Calculated properties

| Compound | Symmetry | Case | Functional | Result |
|---|---|---|---|---|
| Bi$_7$As$_9$O$_{24}$ | P1 | germanium on the arsenic site | the study of a defect (r2SCAN+rVV10, against HSE06's band edges) | dopant formation energy ΔE$_f$ at E$_F$ = E$_{VBM}$ + E$_g$/2 0.80 eV |
| BaLaYSiO$_3$N$_2$ | Fmmm | - | r²SCAN | crystal density 6.10 g/cm3; cohesive energy of the solid 6.26 eV atom⁻¹ |
| AgVWO6 | P-1 | gap: HSE06, wavelength: 380, thickness: 500 | r²SCAN | theoretical E$_P$ at the smallest direct gap 0.01 eV |
| Cs8Ga27As19 | R3 | - | HSE | theoretical electronic band gap 0.79 eV |
| Cr$_4$C$_3$N | P$\bar{6}$m2 | - | r²SCAN | bulk modulus B$_0$ 370 GPa |
| Ca$_3$Sc$_2$Si$_3$O$_{12}$ garnet | - | - | r²SCAN | modulus of rigidity 81 GPa; tensile modulus 205 GPa |
| K3CuS2 | R-3c | - | r2SCAN+rVV10 | crystal density 2.28 g/cm3; formation energy ΔE$_{cp}$ relative to the most competing phases -19 meV atom⁻¹; cohesive energy of the solid 3.26 eV atom⁻¹ |
| CsKPd (100) surface | Pnma | - | r²SCAN | IP 2.09 eV |
| LuCuO2 | R-3m | - | r²SCAN | modulus of rigidity 40 GPa; tensile modulus 108 GPa |
| NbZnGaAl (110) surface | I$\bar{4}$m2 | - | r²SCAN | WF 4.35 eV |
| Sc2AuAl3 | R-3m | no spin | r²SCAN | E$_f$ -0.66 eV atom⁻¹ |
| Co$_5$AlB$_4$ | Pmmm | - | r²SCAN | modulus of rigidity 115 GPa; tensile modulus 295 GPa |
| Ta(SeO$_3$)F$_3$ (0001) surface | R$\bar{3}$ | - | r2SCAN+rVV10 | IP 9.42 eV |
| Mn2Ti2F15 | P21 | - | r2SCAN+U+rVV10 | theoretical minimum direct band gap 1.63 eV |
| TaPt5Si | P4/mmm | - | r²SCAN | modulus of rigidity 74 GPa; tensile modulus 202 GPa |
| BaCu$_2$GeSe$_2$S$_2$ | Ama2 | - | r²SCAN | theoretical electronic band gap 1.10 eV |
| Sr$_4$Bi$_2$ScInO$_{12}$ | P$\bar{1}$ | - | r2SCAN+rVV10 | mean atomic volume 13.9 Å3/atom |
| Ra$_4$Nb$_6$O$_{13}$ | I4/mmm | - | GGA-PBEsol | bulk modulus B$_0$ 152 GPa |
| Pd$_5$Cu$_2$Si (100) surface | Pbam | - | r²SCAN | surface energy 1.59 J m-2 |
| Li24BeZn7P4 | P3m1 | - | r²SCAN | total magnetic moment per atom 0.00 μ_B/atom |
| Ge$_{11}$Sb | P$\bar{4}$m2 | - | r2SCAN+rVV10 | mean atomic volume 23.9 Å3/atom |
| CsNaMnAs$_2$O$_6$ | P2$_1$/c | - | r2SCAN+U | crystal density 3.72 g/cm3; formation energy ΔE$_{cp}$ relative to the most competing phases 54 meV atom⁻¹ |
| SbAs3 | Cm | - | HSE | theoretical electronic band gap 0.38 eV |
| CrTiTaO6 | P42nm | - | r2SCAN+U | crystal density 6.48 g/cm3; formation energy ΔE$_{cp}$ relative to the most competing phases -1 meV atom⁻¹ |